DFT results

Task: estimate the HSE06 on r2SCAN geometries result for an O atom (bonded to 1 In and 2 Ga; 3.43 Å from the defect) at interstitial H (charge -1; as H on metal; nearest metals In at 1.9 Å, In at 2.1 Å, Ga at 2.8 Å, In at 3.0 Å and Ga at 3.0 Å) in amorphous In-Ga-Zn oxide (In:Ga:Zn = 1:4:1) (remark: such values missed their lab check; a learned potential made the glass; usually not the lowest form at this charge).
Answer: ¹⁷O C_Q 5.28 MHz

Task: estimate the r2SCAN+rVV10 result for the reaction HfH* + F* + SiH4(g) → HfH2* + SiH3F(g) at the added Hf atom (originally bonded to 6 F) on HfF4(100) with one added HfF4 unit (1.52 nm² cell) (remark: not checked against measurements).
Answer: ΔE_uptake of the ligand 1.02 eV

Task: estimate the RPBE ΔSCF on r2SCAN+rVV10 geometries result for a surface Ti atom (bonded to 5 Si, and to 2 C of the adsorbate; level with the adsorbate-free surface's top heavy atom) beside intact adsorbed Mo(CO)6 on clean C54 TiSi2(001) surface (coverage 0.64 per nm²) (remark: its lab check passed, but had no case like this; the thin slab distorts; the surface is metastable, as it has a lower form; its calibration, in a metal, may not carry over; at best metastable, as a reacted form is lower).
Answer: Ti 2p3/2 BE (vs. EF, one-point calibration to experiment) 454.05 eV

Q: What does r2SCAN+rVV10//rev-vdW-DF2 give for AlH(CH3)Cl on Al/Cu-terminated θ-CuAl2(101) (remark: the same calculation in rev-vdW-DF2 missed its lab check on binding energies)?
A: The adsorption Gibbs free energy ΔG_ads(T, p) at T = 200 °C and p = 10 Pa, harmonic approximation is -0.30 eV, the adsorption Gibbs free energy ΔG_ads(T, p) at T = 300 °C and p = 10 Pa, harmonic approximation is -0.04 eV and the adsorption Gibbs free energy ΔG_ads(T, p) at T = 400 °C and p = 10 Pa, harmonic approximation is 0.23 eV.